[r²SCAN] amorphous Fe70B21P9 (at.%) (remark: a learned potential made the glass): density = 7.032 g/cm^3, average atomic coordination = 11.9, mean bond length = 2.450 Å, energy of formation = -0.0677 eV atom⁻¹
[r²SCAN] amorphous Mo72Ni28 (remark: a learned potential made the glass): density = 9.837 g/cm^3, average atomic coordination = 12.6, mean bond length = 2.765 Å, energy of formation = 0.224 eV atom⁻¹
[r²SCAN+rVV10] amorphous Si0.69La0.21Al0.1O0.74N0.74 (remark: a learned potential made the glass): density = 3.826 g/cm^3, E = 135 GPa, mean cationic coordination number ⟨CN⟩ = 4.69, mean bond length = 1.998 Å, energy of formation = -2.20 eV atom⁻¹
[r²SCAN] amorphous Fe65Co23B7P5 (remark: a learned potential made the glass): density = 7.662 g/cm^3, average atomic coordination = 12.4, mean bond length = 2.532 Å, energy of formation = 0.00411 eV atom⁻¹